* amorphous gallium zinc oxide with an atomic Ga:Zn ratio of 5:1, O atom (bonded to 3 Ga; 3.87 Å from the defect) at interstitial H (charge +1; as a hydroxyl; nearest metals Ga at 2.3 Å, Ga at 2.4 Å, Ga at 2.6 Å, Zn at 2.6 Å and Ga at 3.1 Å): DFT (r2SCAN) (remark: not checked against measurements; a learned potential made the glass; without the cell's charged background, about 0.2 eV higher per unit of positive charge; with the core hole its sign may differ) initial-state oxygen 1s core-electron binding energy minus its mean value in the film without defects 0.16 eV, initial-state chemical shift of the O 1s XPS binding energy from the same atom's defect-free value 0.19 eV
* perovskite BaTiO3 with 1 La for Ba and 1 Na for Ba in 8 formula units, lowest arrangement found, stress-free, space group Cm: DFT (PBEsol) (remark: not checked against measurements) calculated band-gap energy 2.2 eV
* amorphous In-Ga-Zn oxide (In:Ga:Zn = 2:3:1), O vacancy holding one H (charge 0; as H on metal; the missing O was bonded to 2 In, 1 Ga and 1 Zn; nearest metals In at 2.0 Å, Zn at 2.2 Å, Ga at 2.4 Å, In at 2.9 Å and Ga at 3.5 Å): LAK on r2SCAN geometries (remark: not checked against measurements; a learned potential made the glass; it may ionize in a larger cell; this form is never the stable one in HSE06) second-moment width √M2 of the full In, Ga and H ESR hyperfine envelope 95.2 mT, root-mean-square width of the entire electron spin resonance spectrum arising from indium, gallium and hydrogen hyperfine interactions (neglecting the nucleus that broadens it most) 65.3 mT, fractional spin participation ratio in a supercell of approximately 170 atoms 0.039
* rutile-structured TiO2 with 1 lanthanum substituted for titanium and 1 interstitially incorporated lithium per 16 formula units, lowest arrangement found, stress-free, space group P1, the ideal rutile cell's axes a ≤ b: DFT-LDA (remark: not checked against measurements; the rutile cell is partly reconstructed; the rutile cell can't hold a distortion that may lower it; undoped rutile TiO2 comes out much too soft; includes local shifts around the defects) avg. Ti polar shift ∥ a 0.019 Å, average Ti polar off-centering along b 0.015 Å, average c-axis polar displacement of titanium atoms 0.006 Å, ionic polarisation (point-charge model, formal valences) 6.6 μC cm⁻²
* uncoated AlN(10-10) substrate, ordered monolayer of the carboxylic acid C7H6O2 (R-COOH → RCOO* + H*, R = phenyl, H* on a surface anion): rev-vdW-DF2 (remark: not checked against measurements; a small difference, which magnifies errors) energy change per molecule added on taking the packing density from 2.59 to 3.24 per nm² (negative if energy is released) -5.0 eV, energy change per molecule added on taking the packing density from 3.24 to 4.32 per nm² (negative if energy is released) -2.7 eV
* Sn on S's site in free-standing monolayer PdS2 (pentagonal): dielectric-dependent range-separated hybrid r2SCAN (remark: a charge is only barely stable; such values missed their lab check) (+/0) charge transition level above the VBM 0.13 eV, (+/0) charge transition level below the CBM 2.63 eV, ε(+1/0) vs. vacuum -6.40 eV
* Cl interstitial in amorphous In-Ga-Zn-O (In:Ga:Zn = 2:1:1), mean over sites: HSE06 + transition-state theory with r2SCAN prefactors (remark: a learned potential made the glass; not checked against measurements; a lower hop is often missed; one hop doesn't show how mobile it is) log10 Γ for the lowest-barrier hop of Cl to another site, Γ in s⁻¹, q = -1, 100 °C -8.7, log10 Γ for the lowest-barrier hop of Cl to another site, Γ in s⁻¹, q = -1, 250 °C -2.3, log10 Γ for the lowest-barrier hop of Cl to another site, Γ in s⁻¹, q = -1, 400 °C 1.2
* 2H-MoSe2 (P63/mmc) with Te on 2.08% of the Se sites (6.7×10²⁰ cm⁻³), bulk layered crystal, periodic array of neutral dopants, at the undoped r2SCAN+rVV10 lattice, no spin-orbit coupling: HSE06 on r2SCAN+rVV10 geometries (remark: not checked against measurements) free-carrier-to-dopant ratio n_free/N_dop (carriers in host bands) 0.00, calculated Eg (undoped host) 1.388 eV, calculated lowest unoccupied minus highest occupied band energy in the doped supercell over the k-point set 1.365 eV
* 5-atom palladium cluster supported on the bare (10-10) surface of wurtzite ZnO, lowest heaped or upright form: r2SCAN+rVV10 shortest intracluster Pd–Pd distance 2.52 Å, minimum distance to surface O atoms 2.20 Å, cluster charge by Bader (QTAIM) partitioning 0.19 e, net spin magnetisation of the cluster by Hirshfeld partitioning 0.0 Bohr magnetons, E_adh, frozen free-cluster reference (positive = bound) 5.91 eV
* hydroxylated β-Ga2O3(010) with a terminal-OH coverage of 5.8 per nm² and a bridging-OH coverage of 5.8 per nm², reaction O-H* + GaBr3 → O-GaBr2* + HBr (first ligand exchange), 1.37 nm² cell: transition-state theory on HSE06-D3(BJ)//r2SCAN+rVV10 (remark: r2SCAN+rVV10 missed its lab check on barriers; a lower path may exist; the products lie above the transition state; the saddle may be that of another motion) common logarithm of the rate constant in s⁻¹ for going from an intermediate over the barrier at 100 °C 2.6, common logarithm of the rate constant in s⁻¹ for going from an intermediate over the barrier at 200 °C 5.0, common logarithm of the rate constant in s⁻¹ for going from an intermediate over the barrier at 300 °C 6.6, common logarithm of the rate constant in s⁻¹ for going from an intermediate over the barrier at 400 °C 7.7
* thermal ALD of Al3Ti on Al-terminated Al3Ti(110) from Ti(CH3)2Cp2, then AlH3(N(CH3)3), doses: 10 Pa for 2 s then 100 Pa for 10 s, with 5 s purges: a mean-field microkinetic model on r2SCAN+rVV10//rev-vdW-DF2 (worse than guessing on published processes) (remark: this model missed its lab check; the model has no sink for the precursor's carbon, so any that stays limits growth; the cycles deposit an excess of the co-reactant's metal, with solid Al4C3 favoured; the co-reactant alone keeps depositing its own metal) net areal density of Al atoms added per cycle at 100 °C 16000 atoms/nm²
* perovskite BaZrO3 with 1 In for Zr and 1 Ta for Zr in 8 formula units, lowest arrangement found, stress-free, space group P-1, pseudocubic axes a ≤ b ≤ c: PBEsol on r2SCAN+rVV10 geometries (remark: this method missed its lab check; its symmetry isn't settled) ε∞,aa 4.91, bb component of the electronic dielectric tensor 4.91, electronic (ion-clamped) permittivity along c 4.90
* O vacancy near the amorphous SiO2/β-Ga2O3(-201) interface, 5.7 Å into the amorphous SiO2 from interface 1, at a site bonded to 2 Si: HISS (remark: one site in one model; a metastable level in HSE06; the same calculation in HSE06 missed its lab check) (+1/0) charge-state transition level above the valence-band edge of β-Ga2O3 1.50 eV
* gas-phase dissociation LaH(NMe2)2 → LaH(NMe2) + NMe2: ωB97M-V//ωB97X-D3(BJ) (remark: not checked against measurements) BDE(0 K) 3.62 eV
* single Au adatom at a close-packed step on the V(110) surface: transition-state theory on r2SCAN+rVV10 with PBEsol's prefactor (remark: this method missed its lab check on barriers) k_edge per path for hopping along the step foot (T = 25 °C) 1.7e+07 s⁻¹, k_edge per path for hopping along the step foot (T = 100 °C) 1.6e+08 s⁻¹, k_edge per path for hopping along the step foot (T = 250 °C) 2.2e+09 s⁻¹, k_edge per path for hopping along the step foot (T = 400 °C) 9.3e+09 s⁻¹
* gaseous CuCl(PF3), name: chloro(trifluorophosphine)copper: binary-encounter-Bethe (BEB) theory on G0W0 levels//ωB97X-D3(BJ) (remark: not checked against measurements) Maxwellian electron-impact ionization rate coefficient at Te = 2 eV 2.4e-16 m³/s, Maxwellian electron-impact ionization rate coefficient at Te = 3 eV 1.9e-15 m³/s, Maxwellian electron-impact ionization rate coefficient at Te = 5 eV 1.3e-14 m³/s, Maxwellian electron-impact ionization rate coefficient at Te = 10 eV 6.9e-14 m³/s